First-principles data

We ran HSEsol on the (110) surface of Ag₄Si (P-42₁c) (7.7-Å-thick slab) (remark: doubtful: it includes the strain energy of another functional's geometry) and found that its surface formation energy is 1.02 J/m2.
When the (110) surface of ScHfCu (I4mm) (4.4-Å-thick slab) is calculated with HSE06 hybrid DFT (remark: doubtful: it includes the strain energy of another functional's geometry), the surface formation energy is 1.40 J/m2.
We ran r2SCAN meta-GGA on the (010) surface of RbTlO (C2/m) (11.0-Å-thick slab) and found that its surface formation energy is 0.33 J/m2.
We ran vdW-DF3-opt2 on the (100) surface of In4GeS3 (Pmmn) (13.9 Å film) (remark: doubtful: it includes the strain energy of another functional's geometry) and found that its surface formation energy is 0.37 J/m2.
When the (001) surface of KScTi₂O₆ (C2/c) (5.9-Å-thick slab) is calculated with MACE-MPA-0 (machine-learned potential), the surface formation energy is 0.39 J/m2.
When the (001) surface of NaRhF₆ (Fm-3m) (4.2-Å-thick slab) is calculated with r2SCAN meta-GGA, the surface formation energy is 0.07 J/m2.
We ran DFT (PBEsol) on the (100) surface of AgSbS₂ (Pnma) (15.4-Å-thick slab) and found that its surface formation energy is 0.36 J/m2.
We ran r2SCAN meta-GGA on the (100) surface of LaSe₂ (Immm) (8.6-Å-thick slab) and found that its surface formation energy is 0.67 J/m2.
We ran vdW-DF3-opt1 on the (11-20) surface of CaScCu₂Ge₂ (P-3m1) (8.4-Å-thick slab) (remark: doubtful: it includes the strain energy of another functional's geometry) and found that its surface formation energy is 1.43 J/m2.
We ran optB88-vdW on the (010) surface of Sn₃Si₆C (Imm2) (3.9-Å-thick slab) (remark: doubtful: it includes the strain energy of another functional's geometry) and found that its surface formation energy is 0.87 J/m2.
We ran BLYP on the (11-20) surface of Pb2CdSeTe2 (P3m1) (6.6 Å film) (remark: doubtful: it includes the strain energy of another functional's geometry) and found that its surface formation energy is 0.15 J/m2.
When the (11-20) surface of SrAs (P-6m2) (14.4 Å film) is calculated with r²SCAN+SOC (remark: doubtful: it includes the strain energy of another functional's geometry), the surface formation energy is 0.82 J/m2.